Calculated properties

## MgO (magnesium monoxide), Mn dopant on a Mg site, q = +2, S = 3/2, without phonon–carrier scattering, n_def = 1×10²⁰ cm⁻³
HSE06 (partly with r2SCAN force constants) + T-matrix and Boltzmann transport results
remark: the same calculation in r2SCAN missed its lab check on dopants that give free carriers; the defect's scattering is probably a little low; leaves out scattering by the defect's spin or reorientation
LTC at 300 K with the defect modelled solely by changes in interatomic force constants: 46.7 W m⁻¹ K⁻¹

## 4H-carborundum [P63mc], H dopant on a C site, 4H polytype, H displaced from the quasi-cubic C site, q = +1, without phonon-carrier scattering, orientation-averaged
PBEsol (partly with r2SCAN force constants) + T-matrix and Boltzmann transport results
remark: the same calculation in r2SCAN missed its lab check on dopants that give free carriers; the defect's scattering is probably a little low; from a small supercell, whose images affect the defect strongly; rough, as an atom is too loosely held to be harmonic
lattice thermal conductivity at 300 K for a defect concentration of 1 × 10¹⁷ cm⁻³: 421 W m⁻¹ K⁻¹
lattice thermal conductivity at 300 K for a defect concentration of 1 × 10¹⁸ cm⁻³: 390 W m⁻¹ K⁻¹
lattice thermal conductivity κl (300 K, 1e19 defects/cm³): 279 W m⁻¹ K⁻¹
kph (300 K, defect conc. 1e20 cm⁻³): 119 W m⁻¹ K⁻¹

## monoclinic hafnium(IV) oxide, F dopant on an O site, threefold-coordinated O site, +1 charge state, free-carrier scattering neglected, defect concentration 1×10²⁰ cm⁻³, directionally averaged
HSE06 (partly with r2SCAN force constants) + T-matrix and Boltzmann transport results
remark: the same calculation in r2SCAN missed its lab check on dopants that give free carriers; the host's anharmonic force constants fit less well than usual
lattice thermal conductivity κL at 300 K in the mass-only approximation for defect scattering: 13.0 W m⁻¹ K⁻¹

## corundum-type gallium sesquioxide, Y dopant on a Ga site, neutral defect, directionally averaged
PBEsol (partly with r2SCAN force constants) + T-matrix and Boltzmann transport results
remark: the same calculation in r2SCAN missed its lab check
lattice thermal conductivity at 300 K for a defect concentration of 1 × 10¹⁷ cm⁻³: 15.2 W m⁻¹ K⁻¹
lattice thermal conductivity at 300 K for a defect concentration of 1 × 10¹⁸ cm⁻³: 15.2 W m⁻¹ K⁻¹
lattice thermal conductivity κl (300 K, 1e19 defects/cm³): 15.0 W m⁻¹ K⁻¹
kph (300 K, defect conc. 1e20 cm⁻³): 13.4 W m⁻¹ K⁻¹
κph (T = 300 K, n_def = 1 × 10²¹ cm⁻³): 8.95 W m⁻¹ K⁻¹

## zinc-blende InAs [F-43m], Ge on As's site, charge -1, no free-carrier scattering, 1e20 defects/cm³
PBEsol (partly with r2SCAN force constants) + T-matrix and Boltzmann transport results
remark: the same calculation in r2SCAN missed its lab check on dopants that give free carriers; the defect's scattering is probably a little low; the change in the bonds probably reaches beyond the atoms calculated; the host's gap nearly or wholly closes in this functional
κ_lat at 300 K with boundary scattering (L = 20 nm): 2.98 W m⁻¹ K⁻¹
κ_lat at 300 K with boundary scattering (L = 100 nm): 6.25 W m⁻¹ K⁻¹
κ_lat at 300 K with boundary scattering (L = 1000 nm): 12.3 W m⁻¹ K⁻¹

## GaAs (gallium monoarsenide), B dopant on an As site, charge -2, defect conc. 1E20 cm-3, w/o free-carrier scattering
HSE06 (partly with r2SCAN force constants) + T-matrix and Boltzmann transport results
remark: the same calculation in r2SCAN missed its lab check on dopants that give free carriers
lattice thermal conductivity κL at 300 K in the mass-only approximation for defect scattering: 38.8 W m⁻¹ K⁻¹

## diamond (carbon), Na on a lattice site, charge q = 0, 2S = 3, n_def = 1×10²⁰ cm⁻³
HSE06 (partly with r2SCAN force constants) + T-matrix and Boltzmann transport results
remark: the same calculation in r2SCAN missed its lab check; leaves out scattering by the defect's spin or reorientation; from a small supercell, whose images affect the defect strongly; rough, as an atom is too loosely held to be harmonic
lattice thermal conductivity κL at 300 K in the mass-only approximation for defect scattering: 1460 W m⁻¹ K⁻¹
LTC at 300 K with the defect modelled solely by changes in interatomic force constants: 579 W m⁻¹ K⁻¹

## zinc-blende AlP [F-43m], Mg on Al's site, charge -1, no free-carrier scattering, 1e20 defects/cm³
HSE06 (partly with r2SCAN force constants) + T-matrix and Boltzmann transport results
remark: the same calculation in r2SCAN missed its lab check on dopants that give free carriers; the defect's scattering is probably a little low
LTC at 300 K with the defect modelled solely by changes in interatomic force constants: 73.4 W m⁻¹ K⁻¹

## ZnInGaO4 [R3m], Er on In's site, ordered model, neutral, 1e20 defects/cm³
HSE06 (partly with r2SCAN force constants) + T-matrix and Boltzmann transport results
remark: the same calculation in r2SCAN missed its lab check; the real, disordered material conducts heat much less well
300 K lattice thermal conductivity k⊥c: 25.0 W m⁻¹ K⁻¹
c-axis lattice thermal conductivity κL at 300 K: 17.7 W m⁻¹ K⁻¹

## alpha-aluminum(III) oxide, Ta dopant on an Al site, q = +2, without phonon-carrier scattering, orientational average
r2SCAN + T-matrix and Boltzmann transport results
remark: this method missed its lab check on dopants that give free carriers; the defect's scattering is probably a little low; may not be converged in the phonon mesh
lattice thermal conductivity at 300 K for a defect concentration of 1 × 10¹⁷ cm⁻³: 39.5 W m⁻¹ K⁻¹
lattice thermal conductivity at 300 K for a defect concentration of 1 × 10¹⁸ cm⁻³: 39.1 W m⁻¹ K⁻¹
lattice thermal conductivity κl (300 K, 1e19 defects/cm³): 36.1 W m⁻¹ K⁻¹
kph (300 K, defect conc. 1e20 cm⁻³): 25.4 W m⁻¹ K⁻¹
κph (T = 300 K, n_def = 1 × 10²¹ cm⁻³): 10.3 W m⁻¹ K⁻¹

## AlN (aluminium nitride), Bi dopant on an Al site, charge state +2, free-carrier scattering neglected, defect concentration 1 × 10²⁰ cm⁻³, directionally averaged
r2SCAN + T-matrix and Boltzmann transport results
remark: this method missed its lab check on dopants that give free carriers; the defect's scattering is probably a little low
LTC at 300 K with the defect modelled solely by changes in interatomic force constants: 220 W m⁻¹ K⁻¹

## tetragonal rutile tin(IV) oxide, H dopant on an O site, charge state +1, free-carrier scattering neglected, defect concentration 1 × 10²⁰ cm⁻³, directionally averaged
HSE06 (partly with r2SCAN force constants) + T-matrix and Boltzmann transport results
remark: the same calculation in r2SCAN missed its lab check on dopants that give free carriers; the defect's scattering is probably a little low
LTC at 300 K with the defect modelled solely by changes in interatomic force constants: 30.3 W m⁻¹ K⁻¹